Q: What does HSE06 give for interstitial Ni in wurtzite ZnO (P63mc) (in the lowest form on its migration path) (remark: a rival form or path lies close; not checked against measurements)?
A: The relaxation volume for q = +2, EF at the VBM is 11.7 Å3 and the relaxation volume in charge state +2 with the Fermi level at the conduction band minimum is 16.8 Å3.

Task: estimate the PBEsol result for interstitial Ga in zinc-blende InP (F-43m) (in the lowest form on its migration path) (remark: the same calculation in r2SCAN missed its lab check).
Answer: relaxation volume for q = +1, EF at the VBM 21.4 Å3 and relaxation volume in charge state +1 with the Fermi level at the conduction band minimum 34.2 Å3

Task: estimate the DD-r2SCAN result for a defect pair of a nitrogen atom occupying an oxygen lattice site and a niobium atom occupying a zirconium lattice site in monoclinic ZrO2 (lowest formation energy configuration for each q) (remark: not checked against measurements).
Answer: relaxation volume of the defect with charge 0 -2.5 Å3, formation energy sensitivity to equibiaxial tensile strain in the (001) plane for the defect with charge 0, ∂E_form/∂ε 73 meV/% and formation energy change per unit tensile strain under [100] uniaxial stress, defect charge 0 16 meV/%

Task: estimate the r2SCAN result for a manganese atom occupying a gallium lattice site in GaSb (lowest formation energy configuration for each q) (remark: not checked against measurements).
Answer: relaxation volume for q = -1, EF at the VBM 3.1 Å3, relaxation volume in charge state -1 with the Fermi level at the conduction band minimum -19.5 Å3, rate of change of the formation energy with equibiaxial tensile strain in (001), charge -1, Fermi level at the top of the valence band -12 meV/% and strain derivative of the defect formation energy under uniaxial tension along [110], charge state -1, Fermi level at the VBM -6 meV/%

Task: estimate the HSE06 result for a defect pair of an aluminum atom occupying an yttrium lattice site and a native oxygen interstitial in cubic Y2O3 (Ia-3) (lowest formation energy configuration for each q) (remark: not checked against measurements).
Answer: relaxation volume for q = -2, EF at the VBM 7.0 Å3, relaxation volume in charge state -2 with the Fermi level at the conduction band minimum -2.3 Å3, minimum dE_f/dε over defect orientations for biaxial tensile strain in the (001) plane, q = -2, EF at the VBM -91 meV/%, maximum dE_f/dε over defect orientations for biaxial tensile strain in the (001) plane, q = -2, EF at the VBM -47 meV/%, strain sensitivity of the defect formation energy under [110] uniaxial tensile stress, signed minimum over orientations (q = -2, Fermi level at VBM) -97 meV/% and max. dE_f/dε over orientations (uniaxial stress ∥ [110], tensile ε > 0, q = -2, EF = E_VBM) 45 meV/%

Q: What does DD-r2SCAN give for a defect pair of a germanium atom occupying an aluminum lattice site and an yttrium atom occupying an aluminum lattice site in alpha-Al2O3 (R-3c) (lowest formation energy configuration for each q) (remark: not checked against measurements)?
A: The relaxation volume for q = +1, EF at the VBM is 13.6 Å3, the relaxation volume in charge state +1 with the Fermi level at the conduction band minimum is 21.6 Å3, the rate of change of the formation energy with equibiaxial tensile strain in (001), charge +1, Fermi level at the top of the valence band is -414 meV/% and the strain derivative of the defect formation energy under uniaxial tension along [100], charge state +1, Fermi level at the VBM is -146 meV/%.

Q: What does HSE06 give for a chlorine interstitial defect in zircon (ZrSiO4) (in the lowest-energy configuration along its migration path) (remark: a rival form or path lies close; not checked against measurements)?
A: The relaxation volume for q = +1, EF at the VBM is 11.8 Å3 and the relaxation volume in charge state +1 with the Fermi level at the conduction band minimum is 16.2 Å3.

Task: estimate the DD-r2SCAN result for a defect pair of an iron atom occupying a gallium lattice site and an oxygen atom occupying a nitrogen lattice site in GaN (lowest formation energy configuration for each q) (remark: not checked against measurements).
Answer: relaxation volume for q = +1, EF at the VBM 1.5 Å3, relaxation volume in charge state +1 with the Fermi level at the conduction band minimum 7.6 Å3, rate of change of the formation energy with equibiaxial tensile strain in (001), charge +1, Fermi level at the top of the valence band -73 meV/%, strain sensitivity of the defect formation energy under [100] uniaxial tensile stress, signed minimum over orientations (q = +1, Fermi level at VBM) -28 meV/% and max. dE_f/dε over orientations (uniaxial stress ∥ [100], tensile ε > 0, q = +1, EF = E_VBM) -18 meV/%

Q: What does r2SCAN give for a defect pair of a hafnium atom occupying a silicon lattice site and a potassium interstitial defect in quartz (SiO2) (P3_221) (lowest formation energy configuration for each q) (remark: depends on the cell's size; not checked against measurements)?
A: The relaxation volume for q = +1, EF at the VBM is 51.0 Å3, the relaxation volume in charge state +1 with the Fermi level at the conduction band minimum is 65.9 Å3, the rate of change of the formation energy with equibiaxial tensile strain in (001), charge +1, Fermi level at the top of the valence band is -234 meV/%, the strain sensitivity of the defect formation energy under [100] uniaxial tensile stress, signed minimum over orientations (q = +1, Fermi level at VBM) is -149 meV/% and the max. dE_f/dε over orientations (uniaxial stress ∥ [100], tensile ε > 0, q = +1, EF = E_VBM) is -16 meV/%.

Q: What does DD-r2SCAN give for a defect pair of antisite silicon on the carbon sublattice and a fluorine interstitial defect in 4H-SiC (lowest formation energy configuration for each q) (remark: not checked against measurements)?
A: The relaxation volume for q = -1, EF at the VBM is 23.9 Å3, the relaxation volume in charge state -1 with the Fermi level at the conduction band minimum is 23.5 Å3, the rate of change of the formation energy with equibiaxial tensile strain in (001), charge -1, Fermi level at the top of the valence band is -583 meV/%, the strain sensitivity of the defect formation energy under [100] uniaxial tensile stress, signed minimum over orientations (q = -1, Fermi level at VBM) is -240 meV/% and the max. dE_f/dε over orientations (uniaxial stress ∥ [100], tensile ε > 0, q = -1, EF = E_VBM) is -217 meV/%.

Q: What does DD-r2SCAN give for a defect pair of a magnesium atom occupying a hafnium lattice site and a lithium interstitial defect in monoclinic HfO2 (lowest formation energy configuration for each q) (remark: not checked against measurements)?
A: The relaxation volume for q = -1, EF at the VBM is 2.9 Å3, the relaxation volume in charge state -1 with the Fermi level at the conduction band minimum is 1.7 Å3, the rate of change of the formation energy with equibiaxial tensile strain in (001), charge -1, Fermi level at the top of the valence band is -12 meV/% and the strain derivative of the defect formation energy under uniaxial tension along [100], charge state -1, Fermi level at the VBM is -69 meV/%.

Task: estimate the r2SCAN result for a defect pair of a boron substitutional and a beryllium substitutional in cubic diamond (C) (lowest formation energy configuration for each q).
Answer: relaxation volume of the defect with charge 0 6.1 Å3, lowest (most negative or least positive) strain derivative of the formation energy among defect orientations, (001) biaxial tension, q = 0 -345 meV/%, upper bound over defect orientations of the formation energy change per unit tensile biaxial strain in the (001) plane, defect charge 0 -285 meV/%, strain derivative of the defect formation energy for uniaxial stress along [110] (tensile strain positive), charge state 0, minimum over defect orientations -241 meV/% and highest slope of formation energy vs. tensile strain among defect orientations, uniaxial stress along [110], charge 0 -99 meV/%

Task: estimate the HSE06 result for a defect pair of a carbon atom occupying an oxygen lattice site and a tungsten atom occupying a hafnium lattice site in ordered Hf0.5Zr0.5O2 (Pc) (ordered alloy, lowest-energy configuration for each charge state) (remark: not checked against measurements).
Answer: relaxation volume for q = -1, EF at the VBM 3.9 Å3 and relaxation volume in charge state -1 with the Fermi level at the conduction band minimum 2.1 Å3

Task: estimate the PBEsol result for a hafnium interstitial defect in cubic BAs (in the lowest-energy configuration along its migration path) (remark: not checked against measurements).
Answer: relaxation volume for q = +2, EF at the VBM 26.6 Å3 and relaxation volume in charge state +2 with the Fermi level at the conduction band minimum 24.4 Å3

Q: What does r2SCAN give for interstitial N next to a vacancy of Al in CuAl2 (I4/mcm)?
A: The defect relaxation volume (192-site supercell) is 3.0 Å3, the minimum interatomic distance between the defect atom and Al is 1.87 Å and the distance from the N defect atom to the center of the vacant site is 2.98 Å.

Task: estimate the HSE06 result for a defect pair of a zinc substitutional and a zinc substitutional in Si (lowest formation energy configuration for each q).
Answer: relaxation volume for q = -2, EF at the VBM 7.4 Å3, relaxation volume in charge state -2 with the Fermi level at the conduction band minimum 13.1 Å3, rate of change of the formation energy with equibiaxial tensile strain in (001), charge -2, Fermi level at the top of the valence band -57 meV/%, strain sensitivity of the defect formation energy under [110] uniaxial tensile stress, signed minimum over orientations (q = -2, Fermi level at VBM) -75 meV/% and max. dE_f/dε over orientations (uniaxial stress ∥ [110], tensile ε > 0, q = -2, EF = E_VBM) 21 meV/%

Q: What does r2SCAN give for an iodine interstitial defect in TiSi (Pnma) (another low-energy configuration, substitutional I on the Si sublattice with the ejected Si left off-lattice, I with 7 Ti and 3 Si neighbors and 0.24 Å from the closest Si site of the perfect crystal) (remark: rough, from a coarse k-mesh)?
A: The V_rel is 30.2 Å3.

Task: estimate the r2SCAN result for a single additional Pt atom in CoSi2 (Fm-3m) (on a Co site, having kicked out the Co atom) (remark: probably only metastable against splitting into two defects).
Answer: defect relaxation volume (192-site supercell) 12.2 Å3, minimum interatomic distance between the defect atom and Si 2.47 Å and QTAIM charge of the Pt defect atom -2.33 e

Task: estimate the HSE06 result for a defect pair of an aluminum atom occupying a silicon lattice site and an aluminum atom occupying a silicon lattice site in β-Si3N4 (P6_3/m) (lowest formation energy configuration for each q) (remark: the pair may not be bound; not checked against measurements).
Answer: relaxation volume for q = -2, EF at the VBM 9.6 Å3, relaxation volume in charge state -2 with the Fermi level at the conduction band minimum 5.2 Å3, rate of change of the formation energy with equibiaxial tensile strain in (001), charge -2, Fermi level at the top of the valence band -192 meV/%, strain sensitivity of the defect formation energy under [100] uniaxial tensile stress, signed minimum over orientations (q = -2, Fermi level at VBM) -71 meV/% and max. dE_f/dε over orientations (uniaxial stress ∥ [100], tensile ε > 0, q = -2, EF = E_VBM) -41 meV/%

Q: What does HSE06 give for Cd on Ga's site next to N on P's site in zinc-blende GaP (F-43m) (in its lowest form at each charge) (remark: not checked against measurements)?
A: The relaxation volume for q = -1, EF at the VBM is -12.8 Å3, the relaxation volume in charge state -1 with the Fermi level at the conduction band minimum is -9.7 Å3, the rate of change of the formation energy with equibiaxial tensile strain in (001), charge -1, Fermi level at the top of the valence band is 80 meV/%, the strain sensitivity of the defect formation energy under [110] uniaxial tensile stress, signed minimum over orientations (q = -1, Fermi level at VBM) is 29 meV/% and the max. dE_f/dε over orientations (uniaxial stress ∥ [110], tensile ε > 0, q = -1, EF = E_VBM) is 49 meV/%.

Q: What does HSE06 give for a defect pair of a titanium atom occupying a hafnium lattice site and an oxygen vacancy in hafnon (HfSiO4) (lowest formation energy configuration for each q) (remark: not checked against measurements)?
A: The relaxation volume for q = +2, EF at the VBM is -3.2 Å3, the relaxation volume in charge state +2 with the Fermi level at the conduction band minimum is 4.7 Å3, the rate of change of the formation energy with equibiaxial tensile strain in (001), charge +2, Fermi level at the top of the valence band is 52 meV/%, the strain sensitivity of the defect formation energy under [100] uniaxial tensile stress, signed minimum over orientations (q = +2, Fermi level at VBM) is -84 meV/% and the max. dE_f/dε over orientations (uniaxial stress ∥ [100], tensile ε > 0, q = +2, EF = E_VBM) is 134 meV/%.

Task: estimate the r2SCAN result for the V_Zr–O complex in ZrSi2 (Cmcm) (O coordinated by 2 Si) (remark: rough, from a coarse k-mesh).
Answer: V_rel -1.5 Å3

Q: What does r2SCAN give for diffusion of interstitial boron in WN (Pm-3m) (highest saddle point along the three-dimensional migration path, B with 1 N in its first coordination shell) (remark: rough, from a coarse k-mesh)?
A: The V_rel is 9.9 Å3.

Q: What does r2SCAN give for diffusion of interstitial boron in Ta (P4_2/mnm) (highest saddle point along the three-dimensional migration path, B with 5 Ta in its first coordination shell) (remark: rough, from a coarse k-mesh)?
A: The V_rel is 9.5 Å3.